DFT results

Within r²SCAN+rVV10//rev-vdW-DF2, the ligand detachment step from Zn(C2H5)(hfac)* to Zn(C2H5)* + hfac* at the Ir(111) surface (hfac: hexafluoroacetylacetonate) (remark: the same calculation in rev-vdW-DF2 missed its lab check) is found to have an activation energy from the adsorbed reactant of 0.55 eV and an ETS relative to the gas-phase reactant of -2.92 eV.
Within optB88-vdW//rev-vdW-DF2, the loss of one H atom from adsorbed NH2NH to the Mo(111) surface, leaving NHNH* and H* (remark: the same calculation in rev-vdW-DF2 missed its lab check) is found to have an activation energy from the adsorbed reactant of 0.88 eV.
Within rev-vdW-DF2, the reaction cyclo[C(CC)CCCHCHCH]* → cyclo[C(C)CCCHCHCH]* + C* on Ru(10-15) (remark: this method missed its lab check) is found to have an activation energy from the adsorbed reactant of 1.47 eV.
the reaction N2H4* → NH2NH* + H* on Rh(211) precovered with 9.4 NH per nm² (1.07 nm² cell) was studied in optB88-vdW//rev-vdW-DF2 (remark: the same calculation in rev-vdW-DF2 missed its lab check on clean surfaces' barriers; the surface itself rearranges), where its activation energy from the adsorbed reactant equals 1.02 eV, its reverse reaction barrier with respect to separately adsorbed products equals 1.12 eV, its ETS relative to the gas-phase reactant equals 0.25 eV and its transition-state energy relative to that on the clean surface, both referenced to the gas phase equals 1.23 eV.
the fragmentation of adsorbed CH3NH into CH3 and NH adspecies on Si-terminated t-WSi2(112) was studied in RPBE//rev-vdW-DF2 (remark: the surface itself rearranges), where its activation energy from the adsorbed reactant equals 2.57 eV.
Within rev-vdW-DF2, the dissociation of an adsorbed C6 chain into CCCCC* and C* on the Al-terminated Al3Ti(110) surface (chain-C6: a chain of bare carbon atoms) (remark: this method missed its lab check; the barrier may be too low, as DFT didn't follow the whole path) is found to have an activation energy from the adsorbed reactant of 1.26 eV.
the reaction CH2NHCHC* → CHNHCHC* + H* on Ni(111) was studied in rev-vdW-DF2 (remark: this method missed its lab check), where its activation energy from the adsorbed reactant equals 0.44 eV.
*CH2NH2 → *CHNH2 + *H on Al3Ta(110) (Al-terminated) was studied in r²SCAN+rVV10//rev-vdW-DF2 (remark: the same calculation in rev-vdW-DF2 missed its lab check), where its activation energy from the adsorbed reactant equals 1.56 eV.